Calculated properties

crystal	symmetry	system	method	remark	lowest optical phonon frequency at Γ (imaginary shown as negative) [cm-1]
BiNaCs₂	P6₃/mmc	-	DFT (LDA)	-	29.86
Ag₆PO₅Br	F4̄3m	-	MACE-MPA-0 (machine-learned potential)	-	-61.04
RhTa	P2₁/m	-	PET-OMat-S (machine-learned potential)	-	68.57
HfAgBaKS₄	P4̄2c	-	MACE-MPA-0 (machine-learned potential)	-	-66.16
Cu₃MnTe₂Se₂	Cmm2	-	DFT-PBEsol	-	57.48
TeAsCl	P3m1	-	PBEsol+D3(BJ)	-	116.0
CoFe₂Ge	P4/mmm	-	DFT-PBEsol	-	154.8
AlKSe₂	I4̄2d	-	DFT-PBEsol	-	48.80
Ni₄Zr₃Ge₄	Immm	-	PET-OMat-S (machine-learned potential)	-	68.31
LaBaS₂Br	P4/nmm	-	PET-MAD-S 1.6 (machine-learned potential)	-	33.52
Zr₂Hf₂CN₃	R3̄m	-	PET-MAD-S 1.6 (machine-learned potential)	-	91.30
ZnPb₂S₃	Amm2	-	SevenNet-0 (machine-learned potential)	-	-157.9
carbon dioxide (CO₂)	Cmce	at a pressure of 2 GPa	optB86b-vdW	-	83.03
InCuAgY	F4̄3m	-	DFT-r2SCAN	-	90.36
VMnSc₂O₆	R3	-	MACE-MPA-0 (machine-learned potential)	-	23.41
K2SnAs2	Ibam	-	DFT-PBEsol	-	43.81
SnLi₂GeSe₄	I4̄2m	-	PET-OMat-S (machine-learned potential)	-	-68.52
Ba3SrGe2O8	Amm2	-	MACE-MPA-0 (machine-learned potential)	-	91.35
Ga₂Au₂Ni₃	R3̄m	-	DFT-PBEsol	-	78.05
americium oxychloride (AmOCl)	-	2D form	DFT-r2SCAN	doubtful	76.63
monoclinic carbon tetrabromide	C2/c	at a pressure of 6 GPa	PET-OMAD-S+D3(BJ) (machine-learned potential)	-	18.91
Y2W	I4/mmm	at 2 GPa	SevenNet-0 (machine-learned potential)	-	71.98
Al₉Cu₄Pt₂	P3̄m1	-	EAM (force field)	doubtful: it relaxed to a cell whose proportions differ from the given one's by over 8%	27.61
ZnCo₈Nb₃	P3m1	-	PET-OMat-S (machine-learned potential)	-	71.48